Simulation summary

| crystal | symmetry | system | theory | remark | result |
|---|---|---|---|---|---|
| 4H-SiC | P63mc | Mg on Si's site next to Mg on Si's site, on the hexagonal site of Si and the quasi-cubic site of Si, net spin 2 μB at charge 0 and 3 μB at charge -1, in a metastable form at charge 0 | DFT-r2SCAN | may be a broken-symmetry spin state; the spin is unsure; such values missed their lab check | full width at half maximum of the emission band at 0 K for electron capture at charge 0 0.28 eV |
| α-Al2O3 | R-3c | Te on O's site, net spin 0 μB at charge +2 and 1 μB at charge +1 | DD-r2SCAN | such values missed their lab check | full width at half maximum of the emission band at 0 K for electron capture at charge +2 0.78 eV; spectral width of the emission at T = 0 K (h⁺ capture, initial q = +1) 0.70 eV |
| monoclinic HfO2 | P21/c | C on O's site next to La on Hf's site, on the O site with 4 Hf neighbours at a mean 2.20 Å, net spin 1 μB at charge 0 and 0 μB at charge -1 | DD-r2SCAN | such values missed their lab check | full width at half maximum of the emission band at 0 K for electron capture at charge 0 0.52 eV |
| diamond cubic elemental silicon | - | C(i)–In(Si) pair, total magnetic moment 1 μB for q = 0 and 0 μB for q = -1 | HISS | such values missed their lab check | full width at half maximum of the emission band at 0 K for electron capture at charge 0 0.15 eV; spectral width of the emission at T = 0 K (h⁺ capture, initial q = -1) 0.15 eV |
| hexagonal gallium mononitride | - | V(N)–Mn(Ga) pair, total magnetic moment 4 μB for q = +3 and 3 μB for q = +2 | DFT-HSE06 | such values missed their lab check | full width at half maximum of the emission band at 0 K for electron capture at charge +3 0.37 eV |
| wurtzite aluminium nitride | - | H(i)–Ca(Al) pair, total magnetic moment 1 μB for q = -1 and 0 μB for q = -2 | HISS | one charge is never the lowest (negative U); the pair isn't bound at some charges; such values missed their lab check | full width at half maximum of the emission band at 0 K for electron capture at charge -1 0.77 eV; spectral width of the emission at T = 0 K (h⁺ capture, initial q = -2) 0.65 eV |